Calculated properties

When Hf₃VO₈ [C2/m] is calculated with PW91, the max. atomic spin moment ms is 0.967 μ_B. We ran PBEsol on the (11-20) surface of Sr2OS [R-3m] (7.8 Å film) and found that its nearest-neighbor distance averaged over all atoms is 2.481 Å, its vertical distance between the film's topmost and bottommost nuclei is 6.817 Å and its closest atom–atom distance is 2.346 Å. When L12 MnPt₃ (111) [Pm3̄m] (8.9 Å slab) is calculated with r²SCAN+rVV10, the spin polarisation near the Fermi level is -8.93 % and the max. atomic spin moment ms is 4.191 μ_B. When K₂MgH₄ [I4/mmm] (+3.6% biaxial strain in the (001) plane) is calculated with HSE06, the calculated largest Eg near the Fermi energy is 4.453 eV and the calculated gap between the highest occupied and lowest unoccupied levels is 4.453 eV.